Crystal & Space group & Functional & Remark & Result \\
\hline
tetragonal TiIrRhAl & I-4m2, no. 119 & PET-OMat-S (machine-learned potential) & - & elastic stiffness c44 102.7 GPa; Poisson's ratio from the Hill-averaged bulk and shear moduli 0.302; isotropic aggregate V_P 5.615 km s⁻¹; transverse wave speed c_T in a polycrystalline solid 2.990 km s⁻¹; Debye temperature (elastic) 408.9 K \\
tetragonal ScNi2Ge2 & I4/mmm, no. 139 & SevenNet-0 (machine-learned potential) & - & elastic stiffness c44 24.08 GPa; Poisson's ratio from the Hill-averaged bulk and shear moduli 0.419; isotropic aggregate V_P 4.826 km s⁻¹; transverse wave speed c_T in a polycrystalline solid 1.802 km s⁻¹; Debye temperature (elastic) 246.3 K \\
MgHfAg2 & Fm-3m & DFT (r2SCAN) & - & elastic stiffness c44 64.22 GPa; Poisson's ratio from the Hill-averaged bulk and shear moduli 0.337; isotropic aggregate V_P 4.116 km s⁻¹; transverse wave speed c_T in a polycrystalline solid 2.039 km s⁻¹; Debye temperature (elastic) 257.8 K \\
tetragonal YScSbAsO8 & I-4m2, no. 119 & MACE-MPA-0 (machine-learned potential) & - & elastic stiffness c44 56.37 GPa; highest zone-center phonon frequency of the computed cell 862.3 cm^-1; alloy formation enthalpy from the I-4m2 parent compounds YScAs2O8 and YScSb2O8 -7.577 meV atom⁻¹; Poisson's ratio from the Hill-averaged bulk and shear moduli 0.324; isotropic aggregate V_P 6.762 km s⁻¹; transverse wave speed c_T in a polycrystalline solid 3.447 km s⁻¹ \\
YAu2Ga3 & P6/mmm & PET-MAD-S 1.6 (machine-learned potential) & - & elastic stiffness c44 11.32 GPa; Poisson's ratio from the Hill-averaged bulk and shear moduli 0.410; isotropic aggregate V_P 3.473 km s⁻¹; transverse wave speed c_T in a polycrystalline solid 1.357 km s⁻¹; Debye temperature (elastic) 172.2 K \\
tetragonal SnTiO3 & P4mm, no. 99 & DFT (PBEsol) & - & elastic stiffness c44 27.93 GPa; highest zone-center phonon frequency of the computed cell 836.2 cm^-1; Poisson's ratio from the Hill-averaged bulk and shear moduli 0.285; isotropic aggregate V_P 4.794 km s⁻¹; transverse wave speed c_T in a polycrystalline solid 2.630 km s⁻¹; Debye temperature (elastic) 372.0 K \\
tetragonal MgTl2SiTe4 & I-42m, no. 121 & PET-OMat-S (machine-learned potential) & - & elastic stiffness c44 8.09 GPa; Poisson's ratio from the Hill-averaged bulk and shear moduli 0.303; isotropic aggregate V_P 2.287 km s⁻¹; transverse wave speed c_T in a polycrystalline solid 1.216 km s⁻¹; Debye temperature (elastic) 126.2 K \\
tetragonal Cs4TlI5 & I4, no. 79 & DFT (PBEsol) & - & elastic stiffness c44 2.05 GPa; highest zone-center phonon frequency of the computed cell 72.59 cm^-1; Poisson's ratio from the Hill-averaged bulk and shear moduli 0.310; isotropic aggregate V_P 1.937 km s⁻¹; transverse wave speed c_T in a polycrystalline solid 1.016 km s⁻¹; Debye temperature (elastic) 90.17 K \\
cubic Ba2SrSO6 & Fm-3m, no. 225 & optB88-vdW & - & elastic stiffness c44 58.64 GPa; Poisson's ratio from the Hill-averaged bulk and shear moduli 0.264; isotropic aggregate V_P 6.004 km s⁻¹; transverse wave speed c_T in a polycrystalline solid 3.399 km s⁻¹; Debye temperature (elastic) 466.4 K \\
Zr2AgAuZn2 & P-6m2 & PET-MAD-S 1.6 (machine-learned potential) & - & elastic stiffness c44 37.09 GPa; Poisson's ratio from the Hill-averaged bulk and shear moduli 0.329; isotropic aggregate V_P 4.049 km s⁻¹; transverse wave speed c_T in a polycrystalline solid 2.042 km s⁻¹; Debye temperature (elastic) 260.6 K \\
rhombohedral CaAg2Ga & R-3m, no. 166 & PET-OMAD-S (machine-learned potential) & - & elastic stiffness c44 19.55 GPa; Poisson's ratio from the Hill-averaged bulk and shear moduli 0.289; isotropic aggregate V_P 3.429 km s⁻¹; transverse wave speed c_T in a polycrystalline solid 1.869 km s⁻¹; Debye temperature (elastic) 226.1 K \\
rhombohedral Mo4Rh & R-3m, no. 166 & MACE-MPA-0 (machine-learned potential) & - & elastic stiffness c44 70.76 GPa; Poisson's ratio from the Hill-averaged bulk and shear moduli 0.374; isotropic aggregate V_P 5.946 km s⁻¹; transverse wave speed c_T in a polycrystalline solid 2.665 km s⁻¹; Debye temperature (elastic) 360.2 K \\
cubic Ti2MoAu & Fm-3m, no. 225 & hybrid DFT (HSE06) & - & elastic stiffness c44 69.93 GPa; Poisson's ratio from the Hill-averaged bulk and shear moduli 0.332; isotropic aggregate V_P 5.243 km s⁻¹; transverse wave speed c_T in a polycrystalline solid 2.628 km s⁻¹; Debye temperature (elastic) 349.3 K \\
trigonal Cd3Hg3Se5Te & P3m1, no. 156 & Stillinger-Weber (force field) & - & elastic stiffness c44 20.54 GPa; Poisson's ratio from the Hill-averaged bulk and shear moduli 0.305; isotropic aggregate V_P 3.365 km s⁻¹; transverse wave speed c_T in a polycrystalline solid 1.783 km s⁻¹; Debye temperature (elastic) 193.6 K \\
trigonal NaTlS & P3m1, no. 156 & PET-OMat-S (machine-learned potential) & - & elastic stiffness c44 0.53 GPa; Poisson's ratio from the Hill-averaged bulk and shear moduli 0.344; isotropic aggregate V_P 1.584 km s⁻¹; transverse wave speed c_T in a polycrystalline solid 0.773 km s⁻¹; Debye temperature (elastic) 84.18 K \\
rhombohedral MgZn3S2Te2 & R3m, no. 160 & PET-OMAD-S+D3(BJ) (machine-learned potential) & - & elastic stiffness c44 10.08 GPa; Poisson's ratio from the Hill-averaged bulk and shear moduli 0.358; isotropic aggregate V_P 4.156 km s⁻¹; transverse wave speed c_T in a polycrystalline solid 1.956 km s⁻¹; Debye temperature (elastic) 228.5 K \\
tetragonal Y2PtN2 & I4/mmm, no. 139 & MACE-MPA-0 (machine-learned potential) & - & elastic stiffness c44 66.20 GPa; Poisson's ratio from the Hill-averaged bulk and shear moduli 0.226; isotropic aggregate V_P 4.994 km s⁻¹; transverse wave speed c_T in a polycrystalline solid 2.971 km s⁻¹; Debye temperature (elastic) 394.6 K \\
CoCu2In & P4/mmm & MACE-MPA-0 (machine-learned potential) & - & elastic stiffness c44 74.46 GPa; Poisson's ratio from the Hill-averaged bulk and shear moduli 0.328; isotropic aggregate V_P 4.493 km s⁻¹; transverse wave speed c_T in a polycrystalline solid 2.274 km s⁻¹; Debye temperature (elastic) 315.8 K \\
trigonal Cd5HgSe4Te2 & P3m1, no. 156 & Stillinger-Weber (force field) & - & elastic stiffness c44 22.23 GPa; Poisson's ratio from the Hill-averaged bulk and shear moduli 0.288; isotropic aggregate V_P 3.600 km s⁻¹; transverse wave speed c_T in a polycrystalline solid 1.965 km s⁻¹; Debye temperature (elastic) 210.6 K \\
rhombohedral In2Al5P3Bi4 & R3m, no. 160 & SevenNet-0 (machine-learned potential) & - & elastic stiffness c44 13.29 GPa; Poisson's ratio from the Hill-averaged bulk and shear moduli 0.351; isotropic aggregate V_P 3.476 km s⁻¹; transverse wave speed c_T in a polycrystalline solid 1.666 km s⁻¹; Debye temperature (elastic) 181.7 K \\
tetragonal KBTiO4 & I-4, no. 82 & DFT (PBEsol) & doubtful: two programs disagree under PBEsol & elastic stiffness c44 -77.88 GPa \\
tetragonal Ga2AlBN4 & P-42m, no. 111 & PET-OMat-S (machine-learned potential) & - & elastic stiffness c44 178.9 GPa; Poisson's ratio from the Hill-averaged bulk and shear moduli 0.228; Vickers hardness H_V from an empirical formula 21.01 GPa; isotropic aggregate V_P 8.951 km s⁻¹; transverse wave speed c_T in a polycrystalline solid 5.315 km s⁻¹; Debye temperature (elastic) 818.0 K \\
trigonal InAl3N2P2 & P3m1, no. 156 & PET-OMat-S (machine-learned potential) & - & elastic stiffness c44 41.70 GPa; Poisson's ratio from the Hill-averaged bulk and shear moduli 0.294; Vickers hardness H_V from an empirical formula 6.890 GPa; isotropic aggregate V_P 6.566 km s⁻¹; transverse wave speed c_T in a polycrystalline solid 3.545 km s⁻¹; Debye temperature (elastic) 464.3 K \\
tetragonal MgBe4SSe4 & I-4m2, no. 119 & PET-MAD-S 1.6 (machine-learned potential) & - & elastic stiffness c44 46.42 GPa; Poisson's ratio from the Hill-averaged bulk and shear moduli 0.253; isotropic aggregate V_P 5.875 km s⁻¹; transverse wave speed c_T in a polycrystalline solid 3.377 km s⁻¹; Debye temperature (elastic) 424.7 K \\